Calculated properties

| formula | symmetry | functional | remark | excess enthalpy over a mechanical mixture of Cmmm Sc4CS3 and Cmmm Lu4CS3 [meV atom⁻¹] |
|---|---|---|---|---|
| Lu3ScCS3 | Amm2, orthorhombic | TM | doubtful: it includes the strain energy of another functional's geometry | 9.972 |